Calculated properties

Crystal	Case	Method	Remark	Result
surface reaction Rh(CH2CHCH2)3(ads) → Rh(CH2CHCH2)2(ads) + CH2CHCH2(ads) on NH-covered Rh(111) (5.7 NH per nm²)	1.57 nm² cell	harmonic transition-state theory on r2SCAN+rVV10//rev-vdW-DF2	the same calculation in rev-vdW-DF2 missed its lab check on clean surfaces' barriers; any barrier to entering the layer is left out; no saddle, and the path may rise further; the slab's lower magnetic state isn't used; may be too fast, as any rise to the separated fragments isn't counted	log10 γ (reaction probability per gas-phase collision with the surface, no blocking by the layer, 300 °C) -2.5
the reaction Cu(iPr-amd)* → Cu(CH3CH(CH2)NC(CH3)NCH(CH3)CH3)* + H* on Al-terminated θ-CuAl2(001) precovered with 3.8 CH3 per nm²	1.83 nm² cell, iPr-amd: N,N'-diisopropylacetamidinate	harmonic transition-state theory on optB88-vdW//rev-vdW-DF2	the same calculation in rev-vdW-DF2 missed its lab check on clean surfaces' barriers; the surface itself rearranges; the search may have missed a lower arrangement of the layer; may be too fast, as any rise to the separated fragments isn't counted	log10 γ (reaction probability per gas-phase collision with the surface, no blocking by the layer, 300 °C) 0.0
the reaction Ru(dmbd)(CO)3* → Ru(dmbd)(CO)2* + CO* on Ru(0001) precovered with 0.6 dmbd per nm²	1.59 nm² cell, dmbd: 2,3-dimethylbutadiene	harmonic transition-state theory on r2SCAN+rVV10//rev-vdW-DF2	the same calculation in rev-vdW-DF2 missed its lab check on clean surfaces' barriers; may be too fast, as any rise to the separated fragments isn't counted	log10 γ (reaction probability per gas-phase collision with the surface, no blocking by the layer, 300 °C) 0.0
elementary step MoF6* → MoF5* + F* on H-covered Mo(110) with 10.7 preadsorbed H atoms per nm²	1.12 nm² cell	harmonic transition-state theory on r2SCAN+rVV10//rev-vdW-DF2	the same calculation in rev-vdW-DF2 missed its lab check on clean surfaces' barriers; the barrier may be too low, as DFT didn't follow the whole path; no saddle was found on the path; may be too fast, as any rise to the separated fragments isn't counted	log10 γ (reaction probability per gas-phase collision with the surface, no blocking by the layer, 300 °C) 0.0
the reaction Si2H6* → SiH3SiH2* + H* on Si-terminated Mo3Si(110)	-	harmonic transition-state theory on rev-vdW-DF2	this method missed its lab check on barriers; the barrier may be too low, as DFT didn't follow the whole path	log10 of the reactive sticking probability at 300 °C 0.0
the reaction Ir(EtCp)(cod)* → Ir(EtCp)* + cod* on Ir(111) precovered with 7.4 O per nm²	1.61 nm² cell, cod: 1,5-cyclooctadiene	harmonic transition-state theory on RPBE//rev-vdW-DF2	DFT didn't follow the whole path; may be too fast, as any rise to the separated fragments isn't counted	log10 γ (reaction probability per gas-phase collision with the surface, no blocking by the layer, 300 °C) -24.3
the reaction Ti(N(CH3)2)4* → Ti(N(CH3)2)3* + N(CH3)2* on Si-terminated C54-TiSi2(111) precovered with 17.6 Ti per nm²	1.82 nm² cell	harmonic transition-state theory on optB88-vdW//rev-vdW-DF2	the same calculation in rev-vdW-DF2 missed its lab check on clean surfaces' barriers; the barrier may be too high, as the path starts above the reactants' lowest state; the program warned about an electronic state; may be too fast, as any rise to the separated fragments isn't counted	log10 of the reactive sticking probability at 300 °C 0.0
the reaction SiH3Cl* → SiH2Cl* + H* on Si-terminated tetragonal MoSi2(112) precovered with 16.9 Si per nm²	1.24 nm² cell	harmonic transition-state theory on rev-vdW-DF2	this method missed its lab check on clean surfaces' barriers; the layer has a lower arrangement that the search missed; the surface itself rearranges; counts from the reactant's rearranged layer	log10 of the reactive sticking probability at 300 °C -2.7
the reaction Al(CH3)3* → Al(CH3)2* + CH3* on Al/Ni-terminated NiAl(110) precovered with 3.7 (Cp) per nm²	1.64 nm² cell	harmonic transition-state theory on rev-vdW-DF2	this method missed its lab check on clean surfaces' barriers; the barrier may be too high, as the path starts above the reactants' lowest state; the saddle has no imaginary mode on a rigid slab; the saddle is mainly another motion than the bond's breaking; may be too fast, as any rise to the separated fragments isn't counted	log10 γ (reaction probability per gas-phase collision with the surface, no blocking by the layer, 300 °C) -12.7